HSE06 gives a (100)-oriented surface of FePt4Ni3 [I4/mmm] (film 9.5 angstroms in thickness) a density of states within about 0.2 eV of the Fermi level of 0.280 states/eV per atom, a spin polarisation near the Fermi level of -34.41 % and a largest spin moment on one atom of 3.731 μB.
HSE06 gives a (10-10)-oriented surface of SnHgS2 [P-3m1] (film 12.6 angstroms in thickness) an electron affinity of 4.9 eV.
SCAN+rVV10 predicts that Ru3CoNi2Al6 [I4/mmm] has a density of states within about 0.4 eV of the Fermi level of 0.233 states/eV per atom.
r2SCAN+D3(BJ) predicts that Mo_Ta in NaBi2TaO6 [R3] (1 out of 4) (remark: doubtful: differences from other cells or methods may come from unequal k-meshes, smearings or other settings) has a largest spin moment on one atom of 0.505 μB.
r2SCAN predicts that Fe substituting for Ni (site 1 of 2) in TiCoNi6 [P4/mmm] (1 in 24) has a lattice constant a of 5.011 Å, a lattice constant c of 3.538 Å, a mean distance from the doped site to its 12 nearest neighbours of 2.515 Å and a change in volume per atom of 0.430 %.
LDA predicts that a 2D form of NbMoSe4 [C2/m] (number of layers: 2) has a work function of 5.8 eV.
PBEsol predicts that a (100)-oriented surface of LaFeSi3 [I4mm] (film 6.2 angstroms in thickness) has a surface energy of 1.5 J/m².
r2SCAN+rVV10+SOC gives Sb substituting for Sn (site 2 of 3) in Pb3Sn3SSe5 [P3m1] (1 in 12) (remark: doubtful) a substitution energy of 0.9 eV.
r2SCAN predicts that neutral v_Mo in Nb2MoCN2 [P3m1] (supercell size: 24 atoms) has a mean outward shift of the defect site's first shell of neighbours of 0.119 Å and a largest shift of a host atom of 0.132 Å.
HSE06 gives a (001)-oriented surface of KInS [Cmcm] (film 9.0 angstroms in thickness) an ionization potential of 4.0 eV.
EV93 predicts that a (11-20)-oriented surface of YSiO [R-3m] (film 3.8 angstroms in thickness) has an ionization potential of 3.2 eV.
r2SCAN gives a slab cut parallel to the (110) plane of Fe2PtAu (roughly 8 Å in thickness, outermost Au sites occupied by Ag) a net moment of 1.7 μB per atom.